Calculated properties

Am2Br5 (P21/m, #11) / r²SCAN+rVV10 / absolute local spin moment on Am including SOC 6.08 μB / total spin moment M_spin with spin–orbit coupling (SOC) 12.70 μB per formula unit
Y2PdCu3Al4 (P-4m2, #115) / r2SCAN / compression modulus 104 GPa
Co2PtTe6 (P-31m, #162) / r²SCAN+rVV10 / principal EFG component Vzz at the Co site 2.35 ×10²¹ V/m² / η of the EFG at Co 0.00 / Co NQCC (absolute value) 23.9 MHz / highest-frequency Co NQR line 5.11 MHz / principal EFG component Vzz at the Te site 16.7 ×10²¹ V/m² / η of the EFG at Te 0.61
LaAcRh4 (F-43m, #216) / r2SCAN / La 5d PDOS per atom integrated over occupied states 2.2 / occupied La 5d band centre relative to EF -2.65 eV / La 4f PDOS per atom integrated over occupied states 0.2 / occupied La 4f band centre relative to EF -1.75 eV / Ac 6d PDOS per atom integrated over occupied states 2.2 / occupied Ac 6d band centre relative to EF -2.65 eV
CsLiPuCl5 (C2/c, #15) / r²SCAN+rVV10 / magnetic moment per atom 0.62 μ_B/atom
CeZnSbO (P4/nmm, #129) / r2SCAN / calculated SOC-corrected band gap 0.00 eV
Ti4C3 (C2/m, #12) / r2SCAN / partial DOS of Ti 3d states at EF per eV and Ti atom 0.53 / partial DOS of C 2p states at EF per eV and C atom 0.099
LaCu3Al5 (Cmcm) / r2SCAN / σ_abs/V for a small spherical nanoparticle in water at λ = 400–700 nm 12 μm²/μm³ / σ_abs/V for a small spherical nanoparticle in water at λ = 700–1350 nm 3.7 μm²/μm³
Y3Rh4Sn4 (Immm, #71) / r2SCAN / ⟨q_Bader⟩(Y) 1.73 e / ⟨q_Bader⟩(Rh) -1.05 e / ⟨q_Bader⟩(Sn) -0.24 e
Pd2Pt3Al3 (Immm, #71) / r2SCAN / D(EF) with spin-orbit interaction 0.34 per eV per atom
SrMgNiGe2 (I-4m2, #119) / r2SCAN / real part of the dielectric function at 633 nm 5.7 / imaginary relative permittivity (2nk) at 633 nm 15
In5Te (Cm, #8) / r2SCAN / imaginary part of the interband dielectric function at 3 eV 9.8 / imaginary part of the interband dielectric function at 5 eV 3.1
Sc5Sb2As (Pnma) / r2SCAN / ⟨q_Bader⟩(Sc) 1.26 e / ⟨q_Bader⟩(Sb) -2.03 e / ⟨q_Bader⟩(As) -2.23 e
Ca2RhPtZn (Imm2, #44) / r2SCAN / single-crystal elastic constant C11 141 GPa / single-crystal elastic constant C12 47.5 GPa / single-crystal elastic constant C13 89.9 GPa / single-crystal elastic constant C22 120 GPa / single-crystal elastic constant C23 44.2 GPa / single-crystal elastic constant C33 158 GPa
ZnNiCr4O8 (Cm, #8) / r²SCAN+U / energy separation to the next valence band of the same spin 0.11 eV
CsCoCrF6 (C2/m, #12) / r²SCAN+U / me*[001] 0.82 m_e
W2Fe3Si (P63/mmc) / r2SCAN / single-crystal elastic constant C11 440 GPa / single-crystal elastic constant C12 152 GPa / single-crystal elastic constant C13 132 GPa / single-crystal elastic constant C33 425 GPa / single-crystal elastic constant C44 121 GPa
Sc3RhGa2AlGe2 (Amm2, #38) / r2SCAN / resistivity–mean free path product along the worst axis 33.9 ×10⁻¹⁶ Ω m²
Hf4NiC2 (Cmcm) / r2SCAN / real part of the dielectric function at 633 nm 2.4 / imaginary relative permittivity (2nk) at 633 nm 14
YScMgGa (F-43m) / r2SCAN / minimum scandium–magnesium bond distance d_min 3.07 Å / minimum yttrium–gallium bond distance d_min 3.07 Å / minimum yttrium–magnesium bond distance d_min 3.07 Å
NaRa4Bi3O12 (Im-3m, #229) / r2SCAN / Bi 6s PDOS per atom integrated over occupied states 1.0 / band center ε_6s − E_VBM of occupied Bi states -8.36 eV / Bi 6p PDOS per atom integrated over occupied states 1.1 / band center ε_6p − E_VBM of occupied Bi states -3.58 eV / O 2p PDOS per atom integrated over occupied states 5.1 / band center ε_2p − E_VBM of occupied O states -1.35 eV
CrNiAl2 (P4/mmm, #123) / r2SCAN / N(EF) 0.40 per eV per atom
Ti3V3Au2 (R32, #155) / r2SCAN / E_f -0.28 eV/atom
Mg2InAl (I4/mmm, #139) / r2SCAN / In 5s PDOS per atom integrated over occupied states 1.4 / occupied In 5s band centre relative to EF -5.72 eV / In 5p PDOS per atom integrated over occupied states 2.9 / occupied In 5p band centre relative to EF -3.16 eV / Al 3p PDOS per atom integrated over occupied states 2.7 / occupied Al 3p band centre relative to EF -3.00 eV